Relaxed structures from a DFT study of gaseous VPhCl3; name: trichloro(phenyl)vanadium

They can include metastable forms and fragments. An ion may have rearranged or come apart. Learned potentials proposed many of the starting structures.

The neutral form of VPhCl3 (6 C, 3 Cl, 5 H and 1 V atoms, doublet), relaxed in ωB97X-D3(BJ):
15
pbc="F F F"
V -0.713 2.196 0.995
C 1.037 0.399 -0.55
C 1.412 -0.834 -1.089
C 0.62 -1.963 -0.871
C -0.553 -1.871 -0.113
C -0.934 -0.644 0.427
C -0.141 0.496 0.21
H 1.658 1.281 -0.724
H 2.327 -0.912 -1.683
H 0.917 -2.926 -1.295
H -1.169 -2.758 0.055
H -1.853 -0.575 1.019
Cl -2.726 2.46 0.331
Cl 0.516 3.769 0.211
Cl -0.397 1.881 3.078

The cation of VPhCl3 (6 C, 3 Cl, 5 H and 1 V atoms, charge +1, singlet), relaxed in ωB97X-D3(BJ):
15
pbc="F F F"
V -1.392 1.721 -0.996
C 1.13 0.297 -0.592
C 1.855 -0.715 0.027
C 1.224 -1.58 0.932
C -0.137 -1.449 1.238
C -0.888 -0.447 0.635
C -0.243 0.42 -0.28
H 1.615 0.972 -1.299
H 2.918 -0.834 -0.196
H 1.807 -2.372 1.411
H -0.612 -2.131 1.947
H -1.952 -0.346 0.873
Cl -2.102 2.862 0.577
Cl -2.924 0.732 -1.972
Cl -0.301 2.872 -2.306

The anion of VPhCl3 (6 C, 3 Cl, 5 H and 1 V atoms, charge -1, triplet), relaxed in ωB97X-D3(BJ):
15
pbc="F F F"
V -0.736 2.268 1.018
C 1.031 0.361 -0.598
C 1.415 -0.875 -1.132
C 0.643 -2.014 -0.889
C -0.514 -1.907 -0.11
C -0.887 -0.668 0.419
C -0.126 0.494 0.191
H 1.647 1.244 -0.8
H 2.322 -0.949 -1.743
H 0.94 -2.983 -1.306
H -1.127 -2.794 0.085
H -1.799 -0.605 1.025
Cl -2.849 2.584 0.315
Cl 0.68 3.86 0.279
Cl -0.64 1.983 3.247

The neutral form of VPhCl2 (6 C, 2 Cl, 5 H and 1 V atoms, triplet), relaxed in ωB97X-D3(BJ):
14
pbc="F F F"
V -0.809 0.615 2.532
C 0.399 -1.068 0.412
C 0.812 -1.383 -0.885
C 0.616 -0.465 -1.919
C 0.002 0.764 -1.664
C -0.419 1.075 -0.369
C -0.221 0.163 0.683
H 0.554 -1.799 1.214
H 1.289 -2.346 -1.09
H 0.944 -0.709 -2.934
H -0.148 1.482 -2.476
H -0.893 2.045 -0.18
Cl -0.249 2.626 3.146
Cl -1.875 -1 3.529

The cation of VPhCl2 (6 C, 2 Cl, 5 H and 1 V atoms, charge +1, doublet), relaxed in ωB97X-D3(BJ):
14
pbc="F F F"
V -0.733 1.173 2.047
C 0.88 -1.039 0.466
C 0.996 -1.342 -0.884
C 0.301 -0.594 -1.86
C -0.523 0.472 -1.517
C -0.644 0.783 -0.155
C 0.049 0.034 0.802
H 1.413 -1.607 1.232
H 1.635 -2.171 -1.199
H 0.415 -0.861 -2.914
H -1.058 1.045 -2.277
H -1.315 1.64 0.106
Cl 0.73 2.321 2.976
Cl -2.145 0.147 3.176

The anion of VPhCl2 (6 C, 2 Cl, 5 H and 1 V atoms, charge -1, quartet), relaxed in ωB97X-D3(BJ):
14
pbc="F F F"
V -1.555 -0.161 2.394
C 0.194 -1.181 0.046
C 0.916 -1.124 -1.153
C 1.043 0.089 -1.839
C 0.441 1.234 -1.308
C -0.279 1.158 -0.11
C -0.429 -0.047 0.612
H 0.12 -2.145 0.565
H 1.387 -2.03 -1.554
H 1.609 0.141 -2.776
H 0.535 2.193 -1.832
H -0.736 2.075 0.284
Cl -2.103 1.955 3.171
Cl -1.142 -2.158 3.499
